First-principles data

[DFT (PBE)] CsYOS [Pmm2] (remark: doubtful): direction-averaged hole mass mh (harmonic mean) = 0.934 m₀
[DFT (PBEsol)] indium scandium nitride In5ScN6 [P31m] (remark: doubtful: it includes the strain energy of another functional's geometry): ΔHf = -0.44 eV/atom
[DFT (PBEsol)] TiSiC2 [P3m1], +2% biaxial strain in the (0001) plane (remark: doubtful): electron band mass = 0.81 m₀
[DFT (PBEsol)] hafnium tungsten nitride HfW2N3 [P-3m1]: DOS within ~0.2 eV of EF = 0.421 states/eV per atom
[DFT (PBEsol)] GeSe2, sheet, on the lattice of GeS2: electron affinity (EA) = 3.87 eV
[DFT (PBE)] ordered Ta0.5Nb0.5O2 [Cmmm]: DOS within ~0.2 eV of EF = 0.463 states/eV per atom
[DFT (PBE)] ZrTi2GeO8 [P2], uniaxially strained by +3% along [010]: volume = 12.3 A^3/atom
[r2SCAN meta-GGA] Dy2IrNi intermetallic [Fm-3m]: net magnetic moment μ = 2.44 μB per atom
[r2SCAN+rVV10] CdPbPCl [P3m1]: DOS within ~0.2 eV of EF = 0.238 states/eV per atom
[TPSS] HfW2Si6 [C2/m] (remark: doubtful: it includes the strain energy of another functional's geometry): ΔHf = -0.40 eV/atom
[RPBE] BaAl4 intermetallic [I4/mmm] (remark: without LO-TO splitting): top zone-centre optical mode = 322 cm-1
[SevenNet-0 (machine-learned potential)] NiPdAl2 intermetallic [P2_1/m]: bulk modulus = 152 GPa